Calculated properties

With a learned potential, on a structure that the potential relaxed and DFT didn't, we obtain for Na3C2As in R-3m a MLIP-relaxed volume (no DFT relaxation) of 19.35 Å3/atom, a MLIP formation energy (MLIP-relaxed structure, no DFT relaxation) of -0.309 eV/atom and a ML-potential decomposition energy (negative if stable, structure relaxed by the potential and not by DFT) of 34 meV per atom.
With r2SCAN meta-GGA, we obtain for Ni₇Ir₃ in C2/m, #12 a ρ of 13.83 g/cm³, an energy relative to competing phases of 50 meV per atom, a cohesive energy of 5.36 eV/atom and a D(EF) of 1.22 per eV per atom.
With r2SCAN meta-GGA, we obtain for the (001) surface of Fe12CN2 in C2/c a surface energy of 2.13 J/m^2.
Calculations on PuO₂(SO₄) in C2/m, #12 with r2SCAN+rVV10 (remark: the magnetic order is undecided) yield a magnetic moment of 0.25 μ_B/atom.
Calculations on alpha-V2O5 in Pmmn with G0W0@r2SCAN yield a theoretical Eg,dir − Eg (G0W0, no excitonic effects) of 0.32 eV.
Calculations on HgMnTe3O12 in P2 with r2SCAN+U (remark: the magnetic order is undecided) yield a maximum local magnetic moment of 2.58 Bohr magnetons, a magnetic polarization J of 0.15 T and an energy advantage of parallel spin alignment over the best alternative arrangement of 0.0 meV per magnetic atom.
With r2SCAN meta-GGA, we obtain for Hf₈O₁₅ in P1, #1 a heat of formation of -3.66 eV/atom.
With r2SCAN meta-GGA, we obtain for CsLuO2 in P63/mmc a clamped-ion permittivity ε∞ computed with the r2SCAN functional of 3.94.
With r2SCAN0, we obtain for Sr3Y8CrF32 in P1 a heat of formation of -4.40 eV/atom.
With r2SCAN meta-GGA, we obtain for Lu4BiSb3 in Pm-3m a volume of 28.5 Å3/atom.
Calculations on Ba₉Ni₄Sn₅O₂₇ in R3̄m, #166 with G0W0@r2SCAN yield a theoretical Eg,dir − Eg (G0W0, no excitonic effects) of 0.03 eV.
With r2SCAN+rVV10, we obtain for the (001) facet of tetragonal BiOBr in P4/nmm, #129 an ionization energy of 7.44 eV. When BiOBr (P4/nmm) is measured, the ionisation energy is 5.94 eV (as-prepared powder, UPS).
Calculations on LaBi in I4/mmm, #139 with optB86b-vdW yield a heat of formation of -0.72 eV/atom. Experimentally, LaBi (NaCl type, Fm-3m) has a formation enthalpy of -53 kcal/mol, or -1.15 eV/atom.
With the study of adsorption in HSE06+D4 (starting from r2SCAN's structures), we obtain for the (101̄0) facet of wadeite-type Rb₂TiSi₃O₉ (slab: large) an adsorption energy of oxygen from HSE06 with the D4 dispersion correction of 3.78 eV, a H₂O adsorption energy (HSE06+D4) of -0.76 eV and a HSE06-D4 adsorption energy of O relative to that of H₂O of 4.54 eV.
With r2SCAN meta-GGA, we obtain for CaBAsO₅ in C2/c, #15 a ρ of 4.49 g/cm³, an energy relative to competing phases of 155 meV per atom and a cohesive energy of 5.39 eV/atom. As measured, CaBAsO5 (hexagonal) has a density of 3.7 g/cm³.
With r2SCAN meta-GGA, we obtain for Pd₃AsS₅ in P2₁2₁2₁, #19 a K0 of 60 GPa.
With r2SCAN meta-GGA, we obtain for YGe in Cmcm, #63 an average vacancy-set energy of 1.63 eV.
With r2SCAN meta-GGA, we obtain for V3Mn4Al in Im-3m a ρ of 6.14 g/cm³, an energy relative to competing phases of -11 meV per atom, a cohesive energy of 4.12 eV/atom and a D(EF) of 0.35 per eV per atom.
Calculations on CaHf₂Ti₂N₅ in C2/m, #12 with r2SCAN meta-GGA yield a ρ of 8.38 g/cm³, an energy relative to competing phases of 107 meV per atom, a cohesive energy of 6.60 eV/atom and a D(EF) of 0.29 per eV per atom.
Calculations on substitutional Sb on the Te site (Sb_Te) in MgTe₂O₅ in Pbcn, #60 with derived from HSE06, and from the study of a defect (r2SCAN+rVV10, against HSE06's band edges, with one trapped carrier's self-interaction removed) yield a depth of the dopant acceptor level from the nearest band edge of 0.75 eV.
With r2SCAN+rVV10, we obtain for CsSc3Te4 in P-3m1 a magnetic moment of 0.00 μ_B/atom.
Calculations on WAs₆O₁₂ in R3̄, #148 with r2SCAN meta-GGA yield a volume of 18.1 Å3/atom.
With r2SCAN meta-GGA, we obtain for SrAg₃F₆ in Cmmm, #65 a heat of formation of -2.09 eV/atom.
Calculations on the (001) facet of K₃Al₁₂O₄N₁₀ in P4̄2m, #111 with r2SCAN+rVV10 yield a surface energy of 0.07 J/m^2.
With HSE06 hybrid DFT, we obtain for Ga₂AlN₃ in Imm2, #44 a heat of formation of -0.86 eV/atom.
With r2SCAN+rVV10, we obtain for ZnSn₂Se₅ in P1̄, #2 a ρ of 5.77 g/cm³, an energy relative to competing phases of 57 meV per atom and a cohesive energy of 3.25 eV/atom.
Calculations on Sr₃ZrF₁₀ in Cmcm, #63 with HSE06 hybrid DFT yield a theoretical smallest direct band-gap energy Eg,dir of 8.22 eV and a bandgap calculated with spin–orbit coupling (SOC) of 8.22 eV.
Calculations on Ba₂GaTaO₆ in Fm3̄m, #225 with r2SCAN meta-GGA yield a self-trapping energy for holes of 0.32 eV and an energy of the self-trapped hole level above the valence band maximum of 1.18 eV.
With r2SCAN meta-GGA, we obtain for PbV₂O₆ in C2/m, #12 a magnetic moment of 0.00 μ_B/atom.
Calculations on the (100) facet of Pd₃AsSe₂S₃ in P2₁2₁2₁, #19 with r2SCAN meta-GGA (remark: on (100), S next to Pd, H to S) yield a H₂S dissociation barrier relative to the adsorbed molecule at the r2SCAN level of 0.32 eV, a r2SCAN transition-state energy for H₂S dissociation of -0.56 eV and a DFT-r2SCAN energy of side-by-side H₂S dissociation products of -0.58 eV.
With HSE06 hybrid DFT, we obtain for V₂TeO₇ in P2₁3, #198 a theoretical smallest direct band-gap energy Eg,dir of 2.46 eV and a bandgap calculated with spin–orbit coupling (SOC) of 2.38 eV.
Calculations on Mg4CdTe5 in I-4 with r2SCAN meta-GGA yield a heat of formation of -0.96 eV/atom.